[r2SCAN + SOC] AgHgVO4 in C2, conduction electrons: S (900 K, doping 1e+18 cm⁻³) = -712 μV K⁻¹, S (900 K, doping 1e+19 cm⁻³) = -514 μV K⁻¹, S (900 K, doping 1e+20 cm⁻³) = -319 μV K⁻¹, S (900 K, doping 1e+21 cm⁻³) = -142 μV K⁻¹
[HSE06 + SOC] Bi3ScO6 in P21/c, conduction electrons: S (900 K, doping 1e+18 cm⁻³) = -658 μV K⁻¹, S (900 K, doping 1e+19 cm⁻³) = -461 μV K⁻¹, S (900 K, doping 1e+20 cm⁻³) = -278 μV K⁻¹, S (900 K, doping 1e+21 cm⁻³) = -148 μV K⁻¹
[r2SCAN meta-GGA] Na2GeTeO6 in P-31c: per-axis rms displacement of Na atoms from equilibrium at 298 K = 0.103 Å, per-axis rms displacement of Ge atoms from equilibrium at 298 K = 0.066 Å, per-axis rms displacement of Te atoms from equilibrium at 298 K = 0.063 Å, per-axis rms displacement of O atoms from equilibrium at 298 K = 0.081 Å
[r2SCAN and r2SCAN+rVV10] CdZnSe2 in P-4m2: refractive index for light polarized perpendicular to the c axis = 2.546, nc = 2.555